Calculated properties

[r2SCAN ΔSCF on HSE06 geometries] SiO2/4H-SiC(11-20) interface, Si atom (bonded to 4 C at 1.86 to 1.97 Å; 3.0 Å from the defect's centre; 3.8 Å into the 4H-SiC from the interface) at a Si vacancy (charge +2; 2.2 Å into the 4H-SiC from the interface) in a stack (remark: atoms' shifts narrowly missed their lab check; one small model of the interface; includes a wider rearrangement of the stack; atoms move off their sites; the frozen core made Si's shifts 12% too large in test molecules): shift in the silicon 2p core-electron binding energy from its mean inside the pristine 4H-SiC = 0.96 eV